MACE-MPA-0 (machine-learned potential) predicts that a (0 1 0)-oriented beta-Ga2Se3 surface (17.5 Å slab) has a surface energy per unit area of 0.27 J/m^2.

DFT-LDA gives the (0 0 1) face of LaYO3 (lanthanum yttrium oxide) (C2/m) (17.2 Å slab) an IP of 5.32 eV.

r²SCAN predicts that the (0 1 0) face of rammelsbergite (NiAs2) (Pnnm) (11.5 Å slab) has a workfunction of 4.99 eV.

MACE-MPA-0+D3(BJ) (machine-learned potential) predicts that a neutral Si vacancy (site 1 of 4) in SnSi4C5 (P3m1) (30-atom cell, from the pure elements) has an E_form of 5.80 eV.

PW91 predicts that a (1 1 0)-oriented tetragonal WSi2 surface (11.4 Å slab) has a workfunction of 4.33 eV. Measurements on WSi2 (I4/mmm) find a work function of 4.7 eV (300 K).

GGA-PBE gives Te substituting for S (site 2 of 6) in Mg2Pb3SnS6 (P3m1) (1 in 18) an a-axis length of 4.052 angstrom, a cell parameter along the c axis of 20.29 angstrom, an average of the 6 shortest interatomic distances from the doping site of 3.125 angstrom and a volume change per atom of 1.779 %.

GGA-PBEsol gives a neutral Zn monovacancy (V_Zn) in MgZnO2 (magnesium zinc oxide) (P4/mmm) (supercell of 32 atoms) an average nearest-neighbor outward relaxation at the defect site of 0.140 angstrom and a greatest distance moved by any host atom of 0.148 angstrom.

GGA-PBEsol gives a substitutional Zr impurity at the Ti site (Zr_Ti) in Ti2WSi6 (titanium tungsten silicide) (C222) (1 out of 8) an average DOS within approximately ±0.4 eV of the Fermi level of 0.299 states/eV per atom.

GGA-PBE gives Al3GaPAs2Sb (Cm) a density ρ of 3.854 g/cc, a nearest-neighbor distance averaged over all atoms of 2.472 angstrom, an a-axis length of 8.203 angstrom, a unit cell dimension b of 8.213 angstrom, a cell parameter along the c axis of 5.797 angstrom and an angle β between the conventional lattice vectors a and c of 90.08 deg.

MACE-MPA-0 (machine-learned potential) predicts that Lu2ScAlO6 (lutetium scandium aluminum oxide) (R3) has a GH of 83.09 GPa, a Hill-averaged Young's modulus of 214.9 GPa, an elastic constant C11 of 311.7 GPa, an elastic constant C12 of 145.4 GPa, an elastic constant C13 of 106.0 GPa and an elastic constant C33 of 243.8 GPa.

r2SCAN+D3(BJ) gives a substitutional N impurity at the Ge site (N_Ge) (next to 3 Ge and 1 Sn) in Sn4SiGe5 (R3m) (20% N-doped) an average DOS within approximately ±0.4 eV of the Fermi level of 0.227 states/eV per atom.

r2SCAN+D3(BJ) gives a neutral In vacancy in Y2GaInN4 (R-3m) (32-atom cell) (remark: doubtful: the moment doesn't fit the electron count, so bands are partly filled on this k-mesh) a total spin moment per cell of 2.811 Bohr magnetons and a maximum local spin moment of 0.292 Bohr magnetons.